[r2SCAN+rVV10] Sr3ScAs3 (space group Pnma): number of electrons in occupied 3d states per Sc atom = 1.7, number of electrons in occupied 4s states per As atom = 1.7, occupied As 4s band center relative to the valence band maximum = -9.24 eV, number of electrons in occupied 4p states per As atom = 4.7, occupied As 4p band center relative to the valence band maximum = -1.15 eV
[DFT-r2SCAN] tetragonal Cu3ScLa2Ge4 (space group P-4m2, tetragonal): unscreened Drude plasma frequency ħω_p = 2.57 eV, unscreened plasma energy (minimum over polarisation directions) = 0.99 eV, first (lowest) plasmon energy = 14.28 eV, solar absorptivity of the opaque material = 47 %, T_lum (film thickness 10 nm) = 21 %, hyperbolic bandwidth = 0.20 eV
[DFT-r2SCAN] skutterudite Ru4EuP12: compression modulus = 170 GPa
[DFT-r2SCAN] tetragonal IrFe5 (space group P4/mmm, tetragonal): volume magnetization μ0M = 2.32 T, degree of spin polarisation at the Fermi energy = -39 %
[r2SCAN+rVV10] Rb3GaS3 (space group C2/m): E_form = -1.32 eV atom⁻¹
[DFT-r2SCAN] cubic ZnMg23Y6 (space group Fm-3m, cubic): cell volume per atom = 24.4 Å³/atom
[DFT-r2SCAN] pyrochlore Ru2Dy2O7: electric field gradient (EFG) Vzz at ruthenium nuclei = -15.6 ×10²¹ V/m², asymmetry parameter η of the Ru EFG tensor = 0.04, magnitude of CQ(Ru) = 174 MHz, highest nuclear quadrupole resonance frequency of ruthenium = 52.1 MHz
[DFT-r2SCAN] Li3U2PuS6 (space group C2/m): Fermi-level DOS including spin-orbit effects = 0.18 per eV per atom